First-principles data

Task: estimate the GGA-PBEsol result for InGaAlSb₃ (P3m1, #156) (+1.2% axial strain in the [112̄0] direction).
Answer: volume 31.0 Å³ per atom

Task: estimate the GGA-PBEsol result for WMo₃ (P2/m, #10) ((001) plane strained biaxially by +0.75%).
Answer: volume 15.6 Å³ per atom

Q: What does PET-OMat-S+D3(BJ) (machine-learned potential) give for BaSrTiSnO₆ (Pmmm, #47)?
A: The volume is 13.2 Å³ per atom.

Q: What does GGA-PBEsol give for TiNiGe₂Si₂ (C2, #5) (pressure: 20 GPa)?
A: The volume is 12.5 Å³ per atom.

Q: What does EAM (force field) give for TiTaCo₆ (P4/mmm, #123) (-3% axial strain in the [100] direction)?
A: The volume is 12.4 Å³ per atom.

Task: estimate the SevenNet-0 (machine-learned potential) result for HfSnO4 (P-4m2) (at 5 GPa).
Answer: volume 11.3 Å³ per atom

Task: estimate the GGA-PBE result for SnGe (P6₃mc, #186).
Answer: volume 29.8 Å³ per atom

Task: estimate the PBE+D3(BJ) result for InGaAsBi (Pmm2, #25).
Answer: volume 30.1 Å³ per atom

Task: estimate the PBE+U result for EuZn₂Ge₂ (P4/nmm, #129).
Answer: volume 20.5 Å³ per atom

Task: estimate the SevenNet-l3i5 (machine-learned potential) result for lithium cesium chromate (CsLiCrO₄) (F4̄3m, #216).
Answer: volume 20.4 Å³ per atom

Q: What does PET-MAD-S 1.6 (machine-learned potential) give for Cs3Cl2Br (P-6m2)?
A: The volume is 44.3 Å³ per atom.

Q: What does GGA-PBEsol give for In2ZrN2S2 (P-6m2)?
A: The volume is 17.7 Å³ per atom.

Task: estimate the MEAM (force field) result for MnFe₂ (Fmmm, #69).
Answer: volume 11.9 Å³ per atom

Task: estimate the GGA-PBEsol result for InAl₅P₂As₄ (Pmm2, #25) ((010) plane strained biaxially by -2.4%).
Answer: volume 22.2 Å³ per atom

Q: What does GGA-PBE give for erbium orthoniobate (ErNbO₄) (Cmmm, #65)?
A: The volume is 13.4 Å³ per atom.

Q: What does PET-OMat-S (machine-learned potential) give for MoSi₂C₃ (P3m1, #156)?
A: The volume is 11.2 Å³ per atom.